crystal & system & theory & remark & result \\
\hline
dehydrogenation of CH$_3$CH$_2$OH* to CH$_3$CH$_2$O* by adsorbed N,N'-dimethylacetamidinate to form the adsorbed amidine on Ru(0001) & HMe-amd: N,N'-dimethylacetamidine, Me-amd: N,N'-dimethylacetamidinate & harmonic transition-state theory on RPBE//rev-vdW-DF2 & - & log10 k$_{fwd}$ (s⁻¹ per site, unit coverages) at 200 °C 8.6; log10 k$_{fwd}$ (s⁻¹ per site, unit coverages) at 300 °C 9.1; log10 k$_{fwd}$ (s⁻¹ per site, unit coverages) at 400 °C 9.5; lg(k$_{rev}$/s⁻¹) at 300 °C, site-normalised, unit coverages 10.1 \\
the reaction CHCHC* → CHC* + CH* on Rh(111) precovered with 4.0 N per nm² & 1.01 nm² cell & harmonic transition-state theory on optB88-vdW//rev-vdW-DF2 & the same calculation in rev-vdW-DF2 missed its lab check on clean surfaces' barriers & log10 of the forward rate constant in s⁻¹ at 200 °C 0.8; log10 of the forward rate constant in s⁻¹ at 300 °C 3.0; log10 of the forward rate constant in s⁻¹ at 400 °C 4.6; lg(k$_{rev}$/s⁻¹) at 300 °C, site-normalised, unit coverages 4.5 \\
the reaction MoBr4* + BH2* → MoBr3* + BH2Br* on Mo(110) & - & harmonic transition-state theory on rev-vdW-DF2 & this method missed its lab check on barriers; only an estimate, as no saddle converged; a reactant or product has no intact minimum; further bonds break past the saddle & log10 k$_{fwd}$ (s⁻¹ per site, unit coverages) at 200 °C 4.1; log10 k$_{fwd}$ (s⁻¹ per site, unit coverages) at 300 °C 5.4; log10 k$_{fwd}$ (s⁻¹ per site, unit coverages) at 400 °C 6.3 \\